Simulation summary

MoHf2Si2 in P4/mbm, #127 was studied in PBEsol, where its formation energy from the elements equals -0.83 eV per atom.

Within HSE06, CoAu5In4 in Cm (remark: doubtful: it includes the strain energy of another functional's geometry) is found to have a formation energy from the elements of -0.02 eV per atom.

Within PBEsol, ordered Cs0.25Li0.75TaS3 in Im-3, #204 is found to have a formation energy from the elements of -1.01 eV per atom.

Ta3Sr4LiO12 in Im-3m, #229 was studied in SCAN (remark: doubtful: it includes the strain energy of another functional's geometry), where its formation energy from the elements equals -3.23 eV per atom.